First-principles data

GAM predicts that the (110) surface of Ba-Sr-Ag-Bi compound BaSrAgBi in F-43m (11.5 Å film) (remark: doubtful) has an E<sub>vac</sub> − E<sub>F</sub> of 2.97 eV.
DFT (PBEsol) gives the (100) surface of Mo-Ru-Ni compound Mo<sub>2</sub>RuNi in I4/mmm (5.7 Å film) an E<sub>vac</sub> − E<sub>F</sub> of 4.50 eV.